| Crystal | Space group | Case | Functional | Remark | Result |
|---|---|---|---|---|---|
| Ga2Al | C2/m | - | MS0 | - | density of states N(E) averaged over approximately EF ± 0.2 eV 0.374 states/eV per atom; avg. Fermi velocity vF 12.84 10⁵ m/s |
| Ti₂Cu₃Ga | P4/mmm | - | revTPSS | - | atomic volume 13.6 Å³ per atom |
| ordered GaP₀.₂Sb₀.₈ | Imm2 | - | PET-MAD-S 1.6 (machine-learned potential) | - | Debye temperature derived from elastic moduli 276.2 K |
| Ag₂CdPbS₄ | I-42m | - | r2SCAN+SOC | doubtful: the gap is so narrow that the bands may be crossed or inverted | calculated lowest direct bandgap 0.034 eV |
| ordered Hg₀.₅Cd₀.₅Se₀.₇₅Te₀.₂₅ | Pm | - | r²SCAN | - | formation energy per atom -0.45 eV/atom |
| AuMgBi | F-43m | at p = 3 GPa | GGA-PBEsol | without LO-TO splitting | top zone-centre optical mode 190 cm-1 |
| ScNbO₄ | C2/m | - | GGA-PBEsol | - | electron band mass 1.00 m₀ |
| W2CoIr3 | R-3m | - | r²SCAN | not the ground state; doubtful | formation energy per atom 0.17 eV/atom |
| KAlSe2 | I4/mcm | - | GGA-PBEsol | - | incompressibility 27 GPa |
| La₂PtNiB₂N₂ | P-4m2 | - | HSE | without LO-TO splitting | top zone-centre optical mode 1064 cm-1 |
| K3LuBi2O8 | P-3m1 | - | HSE06+BSE | doubtful | binding energy of the first direct exciton 1.194 eV; spectral position of the lowest-energy bright exciton 1.843 eV |
| Be₄CdTe₅ | I-4m2 | uniaxial strain ε = +1.6% along [001] | PET-OMat-S (machine-learned potential) | without LO-TO splitting | top zone-centre optical mode 505 cm-1 |